Calculated properties

orthorhombic UScS3 (Cmcm, #63), absolute temperature 600 K / r²SCAN / median group velocity vg of the heat carriers in the direction of maximum thermal conductivity: 1.9 km/s / median lifetime of phonons carrying heat along the best-conducting direction: 4.7 ps
orthorhombic Bi2ZnBa2 (Ibam, #72) / r2SCAN+rVV10 / single-axis rms displacement u_rms (Ba, 0 K): 0.043 angstrom / single-axis rms displacement u_rms (Zn, 0 K): 0.050 angstrom / single-axis rms displacement u_rms (Bi, 0 K): 0.037 angstrom
orthorhombic VGa2O4 (Imma, #74), absolute temperature 300 K / r2SCAN+U / phononic part of the thermal conductivity for heat flow along the crystallographic a axis: 23 W/m·K / κL along b: 23 W/m·K / lattice thermal conductivity along [001]: 26 W/m·K
vacancy-ordered double perovskite rubidium hexachloropalladate(IV) (Fm-3m, #225) / r2SCAN+rVV10 / single-axis rms displacement u_rms (Rb, 0 K): 0.055 angstrom / single-axis rms displacement u_rms (Pd, 0 K): 0.039 angstrom / single-axis rms displacement u_rms (Cl, 0 K): 0.062 angstrom